formula  symmetry  system  method  result
Rh2Sn2Sr  I4/mmm  (100) face, thickness t = 4.4 Å  DFT (r2SCAN)  work function 4.02 eV
NbOZr3  R-3m  F atom occupying an O lattice site, 1 in every 7 substituted  r²SCAN+D3(BJ)-ATM  density of states within about 0.4 eV of the Fermi level 0.785 states/eV per atom